an O vacancy near the interface of amorphous HfO2 on amorphous SiO2, 1.5 Å into the amorphous SiO2 from interface 1 by HSE06 hybrid DFT (remark: one site in one model; the carrier is trapped on other atoms nearby; this method missed its lab check) → transition level above valence band of amorphous HfO2 (0/-1) 5.23 eV, transition level above valence band of amorphous HfO2 (-1/-2) 5.35 eV